clean GaP(110) surface, etch step (*P)2(*PH)GaBr → the surface without it + GaBr(g) (GaBr leaving; once the site has reacted with 1 HBr), 1.25 nm² cell; rev-vdW-DF2//r2SCAN+rVV10 (remark: not checked against measurements); energy of reaction with the products at infinite separation: 2.55 eV; E_des of the gaseous product: 1.01 eV
Langmuir–Hinshelwood step H2* + Cl* → HCl* + H* on Al/Ru-terminated RuAl(110); r2SCAN+rVV10//rev-vdW-DF2 (remark: not checked against measurements; the slab's lower magnetic state isn't used); reaction energy with each species adsorbed separately: 1.19 eV
β-Si3N4(0001) with 6.0 NH2 and 6.0 NH per nm², etch step (*N)2HfF2 + HF(g) → (*N)HfF3 + *NH (HF breaking the Hf-N back bond; once the site has reacted with 1 HF; Hf in place of the reacting Si atom; the site also has a dative bond to *NH; the site also has a dative bond to *NH2), 1.50 nm² cell; HSE06-D3(BJ)//r2SCAN+rVV10 (remark: not checked against measurements; other bonds change too); reaction energy from separated reactants to product at the most favorable site found: -1.35 eV
InF3(01-12), ligand transfer F* + SiCl4 → Cl* + SiFCl3, which hands Cl to a top In atom (originally bonded to 6 F; already with 1 Cl in place of as many F), 1.17 nm² cell; HSE06-D3(BJ)//r2SCAN+rVV10 (remark: not checked against measurements; other bonds change too; the product has a lower form); reaction energy from the separated reactants to the separated products: 0.00 eV; E_des of the gaseous product: 0.88 eV